Formula	Space group	System	Theory	Remark	Result
bixbyite indium oxide	-	Ir substituting for In, charge +1, spin 1/2, on the In site with 6 O at a mean 2.18 Å, about Ci symmetry, nucleus: In with 6 O at 2.11 to 2.29 Å, 3.35 Å from the atom with the most spin, mean of 2 alike	HSE06	-	net spin on the atom (in its Voronoi cell) 0.011 electrons; net s spin on the atom (in its PAW sphere) 0.006 electrons; net p spin on the atom (in its PAW sphere) 0.006 electrons; net d spin on the atom (in its PAW sphere) 0.002 electrons
o-hafnium oxide	Pca2_1	C substituting for O adjacent to Si substituting for Hf, charge +1, spin 1/2, on the O site with 4 Hf at a mean 2.18 Å, about C1 symmetry, nucleus: Hf with 6 O at 1.99 to 2.28 Å and 1 C at 2.35 Å, 2.35 Å from the atom with the most spin	HSE06	the electron may be partly the host's own	net spin on the atom (in its Voronoi cell) -0.003 electrons; net p spin on the atom (in its PAW sphere) -0.001 electrons; net d spin on the atom (in its PAW sphere) -0.004 electrons
HZO	Pc	Y substituting for Hf adjacent to the H interstitial, polar orthorhombic phase, Hf and Zr in alternate (001) planes, charge +1, spin 1/2, about C1 symmetry, nucleus: Hf with 7 O at 2.07 to 2.16 Å and 1 H at 2.42 Å, 3.22 Å from the atom with the most spin	HSE06	-	net spin on the atom (in its Voronoi cell) -0.005 electrons; net d spin on the atom (in its PAW sphere) -0.005 electrons
3C-SiC	F-43m	Mg on Si's site, 3C polytype, charge +1, spin 3/2, about Td symmetry, nucleus: Si with 4 C at 1.88 to 1.89 Å, 3.58 Å from the atom with the most spin, mean of 6 alike	r²SCAN on HSE06 geometries	-	net spin on the atom (in its Voronoi cell) 0.000 electrons
cubic yttrium oxide	-	Ge substituting for Y adjacent to an O vacancy, charge -2, spin 1/2, on the Y site with 6 O at a mean 2.28 Å, about C1 symmetry, nucleus: Y with 5 O at 2.20 to 2.36 Å and 1 Ge at 2.94 Å, 2.94 Å from the atom with the most spin	DD-PBE0 on HSE06 geometries	-	net spin on the atom (in its Voronoi cell) 0.089 electrons
ZB gallium arsenide	-	Ta substituting for Ga, charge 0, spin 1, about Td symmetry, nucleus: Ta with 4 As at 2.52 Å, part of the defect and with the most spin	r²SCAN on HSE06 geometries	-	net spin on the atom (in its Voronoi cell) 1.459 electrons
carbon	Fd-3m	substitutional Mg dopant adjacent to a single vacancy, charge -1, spin 3/2, about C2h symmetry, nucleus: C with 4 C at 1.53 to 1.55 Å, 2.41 Å from the atom with the most spin, mean of 4 alike, the higher in isotropic coupling's size of 2 such	r²SCAN on HSE06 geometries	the ground state is unsure	net spin on the atom (in its Voronoi cell) 0.027 electrons
zinc-blende GeSi	-	Zn interstitial, an ordered alloy, charge +1, spin 1/2, about Td symmetry, nucleus: Si with 4 Ge at 2.40 Å, 4.63 Å from the atom with the most spin, mean of 12 alike	DD-PBE0 on HSE06 geometries	-	net spin on the atom (in its Voronoi cell) 0.012 electrons